- Ag₂Au₆Pt [C2/m]: DFT (r2SCAN) mean Bader basin volume (Pt) 17.4 Å³, mean Bader basin volume (Ag) 15.4 Å³, mean Bader basin volume (Au) 17.7 Å³